First-principles data

a-Al2O3-coated a-Si3N4, O atom (bonded to 4 Al at 1.80 to 1.98 Å; 2.4 Å into the amorphous Al2O3 from the interface) in a stack / HSE06 hybrid DFT (remark: one small model of the interface) / intrinsic-atomic-orbital (IAO) charge of O (ground state): -0.86 e